First-principles data

| formula | space group | method | remark | result |
|---|---|---|---|---|
| Ge3 Ni5 Pt3 Si5 | Pm | SevenNet-l3i5 (machine-learned potential) | without LO-TO splitting | maximum zone-center phonon frequency (no LO-TO splitting) 382 cm^-1 |
| beta-brass (CuZn) | Pm-3m | rSCAN | without LO-TO splitting | maximum zone-center phonon frequency (no LO-TO splitting) 205 cm^-1 |
| F2 O2 Rb1 V1 | Pnma | DFT (r2SCAN) | - | largest local spin magnetic moment μ_spin 0.000 Bohr magnetons |
| C5 Nb3 Ta2 | C2/m | DFT (r2SCAN) | - | N(E) within ~0.2 eV of EF 0.312 states/eV per atom |